[PET-OMat-S (machine-learned potential)] hexagonal Mn2 N1 (P6_3/mmc), under 2 GPa: min. optical phonon freq. at Γ (imag. as negative) = 168.9 1/cm
[TM] Ga3AlPAs3 (R3m): formation energy per atom = -0.3 eV per atom
[r2SCAN+D3(BJ)] PtSeSO8 (Cm) (remark: without LO-TO splitting): highest-frequency Γ mode without LO–TO splitting = 1346 1/cm
[LDA] tetragonal Mg1 N2 Sb2 Sr5 (I4/mmm): volume per atom = 24 A^3/atom
[LDA] monoclinic Ag2 B2 Se1 Te3 (C2), biaxial ε_∥ = -1.5%, (001) plane: strain energy E_s = 3.493 meV/atom, average in-plane normal stress (+ tensile, − compressive) = -1.734 GPa
[evGW@r2SCAN] AuAlSe2 (P42/m), on the lattice of AgAlSe2: theoretical direct band gap = 5.039 eV
[PBEsol] rhombohedral Cd1 O8 Si2 Zn3 (R-3m): formation energy per atom = -1.9 eV per atom
[PET-MAD-S 1.6 (machine-learned potential)] cubic Hf1 V3 (Fm-3m): min. optical phonon freq. at Γ (imag. as negative) = 158.7 1/cm
[r2SCAN+SOC] orthorhombic As1 P2 Sc4 Te1 (Cmmm): formation energy per atom = -1.6 eV per atom
[MACE-MPA-0 (machine-learned potential)] cubic Co1 Mo3 (Pm-3n), constrained to the Mo3Al lattice: min. optical phonon freq. at Γ (imag. as negative) = 92.72 1/cm
[r2SCAN] Ni2CuAl3 (Cmmm), at 20 GPa: unit-cell parameter a = 3.939 Å, b = 11.83 Å, cell length c = 2.818 Å, D_calc = 6.623 g/cc, avg. NN distance r_NN = 2.404 Å, shortest Al–X distance (X in the first shell) = 2.397 Å
[HSE06] monoclinic Mg1 O2 V1 (C2/m), uniaxially strained by +2% along [100], zero transverse strain: avg. NN distance r_NN = 2.119 Å, shortest Mg–X distance (X in the first shell) = 2.103 Å, longest Mg–neighbour distance in the first coordination sphere = 2.109 Å
[r2SCAN] tetragonal Ag1 Sc1 Zr2 (P4mm): volume per atom = 22 A^3/atom
[HSE06] TiRh2Al3 (P4/mmm): volume per atom = 14 A^3/atom
[r2SCAN] tetragonal As1 Ga1 S4 (I-4), under 1.5 GPa: unit-cell parameter a = 5.457 Å, cell length c = 9.173 Å, D_calc = 3.318 g/cc, avg. NN distance r_NN = 2.193 Å, shortest As–X distance (X in the first shell) = 2.176 Å, longest As–neighbour distance in the first coordination sphere = 2.176 Å
[HSE06] monoclinic Ge1 Li2 S2 Se2 Zn1 (C2): theoretical direct band gap = 2.800 eV
[PET-OMat-S (machine-learned potential)] rhombohedral Hg4 Se5 Zn1 (R3m): min. optical phonon freq. at Γ (imag. as negative) = 19.18 1/cm
[PBEsol] tetragonal Ba1 N1 O1 Y1 (P4/mmm): min. optical phonon freq. at Γ (imag. as negative) = -331.7 1/cm
[B3LYP] rhombohedral Hg1 Mg3 S3 Se1 (R3m): theoretical band gap = 2.3 eV
[r2SCAN+D3(BJ)] triclinic Au1 H1 Te1 (P-1) (remark: without LO-TO splitting): highest-frequency Γ mode without LO–TO splitting = 4237 1/cm
[WC] W2Ti2Si3Ge (Pm): density of states within about 0.2 eV of the Fermi energy = 0.484 states/eV per atom
[HSE06] monoclinic K1 N1 O2 (C2): formation energy per atom = -0.9 eV per atom; vs lab value: K1 N1 O2 (orthorhombic): formation enthalpy -369.82 kJ/mol (298.15 K)
[TASK] rhombohedral Ga2 N1 P1 (R3m), uniaxially strained by +2% along [1-100], zero transverse strain: density of states within about 0.2 eV of the Fermi energy = 0.038 states/eV per atom
[r2SCAN] monoclinic Al3 Ga2 P5 (C2): G_VRH = 54.17 GPa, Young's modulus (Voigt–Reuss–Hill average) = 135.3 GPa, isotropic Poisson ratio (VRH) = 0.249, H_V (empirical estimate) = 8.180 GPa, longitudinal sound speed in the polycrystalline material = 7.286 km/s